Calculated properties

Calculations on AlTiTaO₆ in P4₂nm with r²SCAN yield an in-plane (ab) electron effective mass of 2.6 m_e and an electron effective mass along c of 0.95 m_e.